{"formula": "MoGe", "sg": "P2₁3", "xc": "DFT (PBEsol)", "cell volume per atom [Å³ per atom]": 15.1}
{"formula": "Co2PdPtCu4", "sg": "P4mm", "case": "at 5 GPa", "xc": "WC", "near-Fermi-level density of states (DOS, window half-width ≈ 0.2 eV) [states/eV per atom]": 0.722, "degree of spin polarisation around EF [%]": -48.45, "maximum spin magnetic moment on a single atom [μB]": 1.729}
{"formula": "Zn₃Pb₂SiCl₁₈", "case": "two-dimensional (2D) nanosheet", "xc": "PET-MAD-S 1.6+D3(BJ) (machine-learned potential)", "heat of formation [eV per atom]": -1.11}
{"formula": "PtNi₂CuAl₂", "sg": "P4mm", "xc": "DFT (PBE)", "ρλ along the c-axis [10⁻¹⁶ Ω m²]": 13.05}
{"formula": "Sn4Ge3Si5", "sg": "Cm", "case": "-1% biaxial strain in the (010) plane", "xc": "PET-OMAD-S (machine-learned potential)", "elastic strain energy [meV per atom]": 1.724, "half-trace of the in-plane stress tensor (compression negative) [GPa]": -1.037}
{"formula": "SbVSe₄", "sg": "P-6m2", "case": "+1% [11-20] uniaxial strain, lateral dimensions fixed", "xc": "DFT (LDA)", "theoretical energy band gap [eV]": 0.00}
{"formula": "Ag₂CuSn", "sg": "P3m1", "xc": "PET-MAD-S 1.6 (machine-learned potential)", "B0 [GPa]": 83}
{"formula": "NbWMo₃", "sg": "Fmm2", "case": "(001) plane strained biaxially by +2%, remaining dimensions unchanged", "xc": "revPBE", "remark": "doubtful", "elastic strain energy [meV per atom]": 22.11}
{"formula": "TaNb4N5", "sg": "Cm", "case": "-1.5% biaxial strain in the (001) plane", "xc": "DFT (r2SCAN)", "near-Fermi-level density of states (DOS, window half-width ≈ 0.2 eV) [states/eV per atom]": 0.072, "elastic strain energy [meV per atom]": 11.67, "half-trace of the in-plane stress tensor (compression negative) [GPa]": -11.43}
{"formula": "ordered Mg₀.₅Cd₀.₅Cl₂", "case": "two-dimensional (2D) nanosheet, +4% in-plane uniaxial strain perpendicular to the shortest lattice vector, other dimensions fixed", "xc": "hybrid DFT (HSE06)", "E_vac − E_VBM [eV]": 8.81}
{"formula": "Ag₂Cu₂OS", "sg": "Cmm2", "xc": "DFT (PBE)", "remark": "without LO-TO splitting", "maximum zone-center phonon frequency (no LO-TO splitting) [cm-1]": 578}
{"formula": "GeSb₂SeTe₃", "case": "two-dimensional (2D) nanosheet, in-plane uniaxial ε = +1.2%, ⊥ shortest lattice translation", "xc": "DFT (PBE)", "elastic strain energy [meV per atom]": 0.736, "2D uniaxial stress σ (positive in tension) [N/m]": 0.912}
{"formula": "LiZn", "sg": "Pm-3m", "xc": "DFT (PBE)", "near-Fermi-level density of states (DOS, window half-width ≈ 0.2 eV) [states/eV per atom]": 0.315}
{"formula": "CdZn₄S₃Se₂", "sg": "R3m", "xc": "DFT (PBEsol)", "single-crystal elastic constant C13 [GPa]": 43.52, "single-crystal elastic constant C33 [GPa]": 127.6, "single-crystal elastic constant C44 [GPa]": 22.69, "Poisson's ratio (Hill)": 0.325, "longitudinal wave velocity of the polycrystalline aggregate [km s⁻¹]": 4.645, "transverse sound velocity vt of the polycrystalline aggregate [km s⁻¹]": 2.366}
{"formula": "BaMg2", "sg": "P63/mmc", "xc": "DFT (LDA)", "softest optical mode frequency at q = 0 (negative if unstable) [cm-1]": 49.47}
{"formula": "Zn2SiO4", "sg": "Fd-3m", "xc": "DFT (PBEsol)", "remark": "without LO-TO splitting", "maximum zone-center phonon frequency (no LO-TO splitting) [cm-1]": 804}